DFT results

Calculations on a (001) slab of Pt2Fe [I4/mmm] with DFT-r2SCAN yield a work function of 5.1 eV.

With DFT-r2SCAN, we obtain for a (110) slab of rutile palladium dioxide a work function of 7.2 eV.

With DFT-PBEsol, we obtain for a (105) slab of Pd2SrAs2 [I4/mmm] a work function of 3.4 eV.

With DFT-r2SCAN, we obtain for a (0001) slab of HfLa6O12 [R-3] a work function of 5.5 eV.

Calculations on the (001) surface of Mg3Ir2P2 [Immm] with DFT-r2SCAN yield a work function of 3.8 eV.

Calculations on a (210) slab of In2IrRh [Fm-3m] with DFT-r2SCAN yield a work function of 4.4 eV.

Calculations on the (101) surface of gamma-TiAl [P4/mmm] with DFT-r2SCAN yield a work function of 4.4 eV.

With DFT-r2SCAN, we obtain for a (101) slab of Ti2Sc2N3 [C2/m] a work function of 2.8 eV.

Calculations on a (110) slab of Mo2Nb3Ta2 [I4mm] with DFT-r2SCAN yield a work function of 4.6 eV.

Calculations on a (100) slab of Zr4AsTe5 [C2/m] with DFT-r2SCAN yield a work function of 5.0 eV.

Calculations on a (31-2) slab of Hf2Y3N4 [C2/m] with DFT-r2SCAN yield a work function of 2.8 eV.

Calculations on a (0001) slab of GaPtMg2 [P63/mmc] with DFT-r2SCAN yield a work function of 3.0 eV.

With DFT-r2SCAN, we obtain for a (111) slab of Ga3Os [P42/mnm] a work function of 4.4 eV.

With DFT-r2SCAN, we obtain for a (110) slab of ZnV [P4/mmm] a work function of 3.7 eV.

With r²SCAN+rVV10, we obtain for the (20-1) surface of Nb2PdTe6 [C2/m] a work function of 4.8 eV.

Calculations on a (011) slab of InCu2Sr2 [Immm] with DFT-PBEsol yield a work function of 2.4 eV.

With DFT-r2SCAN, we obtain for the (11-20) surface of Mo4Ru [R-3m] a work function of 4.6 eV.

Calculations on the (10-10) surface of TiAs [P63/mmc] with DFT-r2SCAN yield a work function of 4.4 eV.

With DFT-r2SCAN, we obtain for a (100) slab of Ti6CSe2 [C2/m] a work function of 4.0 eV.

With DFT-r2SCAN, we obtain for a (100) slab of Ti2ZrO [Cmmm] a work function of 3.9 eV.

Calculations on the (010) surface of LaFe2Al10 [Cmcm] with DFT-r2SCAN yield a work function of 4.4 eV.

With DFT-r2SCAN, we obtain for a (105) slab of Sc3GeSe2 [Immm] a work function of 3.3 eV.

Calculations on a (10-12) slab of ZnAgBa [P63/mmc] with DFT-r2SCAN yield a work function of 2.6 eV.

Calculations on a (21-30) slab of Al3Hf5N [P63/mcm] with DFT-r2SCAN yield a work function of 4.2 eV.

Calculations on a (10-10) slab of Sn2InCo3 [P6/mmm] with DFT-PBEsol yield a work function of 4.3 eV.

Calculations on a (111) slab of Mo7Zr [P4/mmm] with DFT-PBEsol yield a work function of 4.1 eV.

Calculations on a (210) slab of cubic NbBaO3 with r²SCAN+rVV10 yield a work function of 2.2 eV.

Calculations on the (021) surface of ScZr3N4 [Cmmm] with DFT-r2SCAN yield a work function of 2.0 eV.

Calculations on a (001) slab of ZnSc2Si2 [C2/m] with DFT-r2SCAN yield a work function of 4.7 eV.

With DFT-r2SCAN, we obtain for a (100) slab of GaCe3 [Pm-3m] a work function of 2.7 eV.

Calculations on the (01-18) surface of Ag6Au7 [R-3m] with DFT-r2SCAN yield a work function of 4.6 eV.

Calculations on a (130) slab of In2Th3C [Cmmm] with DFT-r2SCAN yield a work function of 3.2 eV.